| compound | space group | functional | result |
|---|---|---|---|
| BaPbIn₂I₆ | R3, no. 146 | r2SCAN+rVV10 | ⟨q_Bader⟩(Ba) 1.51 e; ⟨q_Bader⟩(Pb) 1.05 e; ⟨q_Bader⟩(In) 0.65 e; ⟨q_Bader⟩(I) -0.64 e |
| Ba₄P₂Se | I4₁/amd, no. 141 | r2SCAN+rVV10 | ⟨q_Bader⟩(Ba) 1.31 e; ⟨q_Bader⟩(P) -1.86 e; ⟨q_Bader⟩(Se) -1.49 e |